{"compound": "Ca-substituted wurtzite ZnO (41.7% cation-site substitution)", "system": "stress-free, one quasi-random Zn28Ca20O48 cell, single domain", "method": "HSE06 hybrid DFT", "remark": "the same calculation in r2SCAN+rVV10 missed its lab check; uncertain, as one strain is very soft", "piezo coefficient d33 [pm/V]": 77.2, "piezo coefficient d31 [pm/V]": -30.0, "piezo coefficient d15 [pm/V]": -8.7}